formula, case, theory, remark, "energy difference from the monoclinic phase, E − E_monoclinic [meV per formula unit]"
"aluminum and phosphorus co-doped HfO2, antipolar orthorhombic phase (Pbca), at 6.25% and 6.25% of cation sites, respectively", "no applied stress, one SQS realization with cell contents Hf28Al2P2O64", r²SCAN, not checked against measurements, 105.9